Computed values

formula & case & functional & remark & vertical PL energy, conduction band electron captured by the defect at q = +4 [eV] \\
\hline
baddeleyite-type hafnium(IV) oxide & interstitial Rh (Rh$_{i}$), spin state with total moment 1 μB for defect charge +4 and 0 μB for defect charge +3 & r2SCAN & an unsure charge correction; one charge would lose its carrier to a band; such energies were too low in their lab check & 4.10 \\